La2Ni4Sb2CN [C2/m]
functional: LDA
remark: doubtful: it includes the strain energy of another functional's geometry
formation enthalpy: -0.57 eV per atom

cesium cadmium iron fluoride Cs4CdFeF8 [Cmmm]
functional: r2SCAN
formation enthalpy: -2.77 eV per atom

Hf3Co intermetallic [Cmcm]
functional: SevenNet-l3i5 (machine-learned potential)
formation enthalpy: -0.28 eV per atom

strontium calcium tungsten oxide SrCaWO5 [P1]
functional: PBEsol
formation enthalpy: -2.75 eV per atom

lanthanum bismuth indium oxide LaBiIn2O6 [Pmn2_1]
functional: MACE-MPA-0 (machine-learned potential)
formation enthalpy: -2.11 eV per atom

palladium telluride Pd3Te2 [R32]
functional: PET-OMat-S (machine-learned potential)
formation enthalpy: -0.40 eV per atom

Nb2PdS3Se3 [Cm]
functional: HSE06+D3(BJ)
remark: doubtful: it includes the strain energy of another functional's geometry
formation enthalpy: -0.92 eV per atom

ordered MoS0.6Se1.4 [Cm], two-dimensional crystal, 1 layer
functional: LDA
remark: doubtful: it includes the strain energy of another functional's geometry
formation enthalpy: -0.75 eV per atom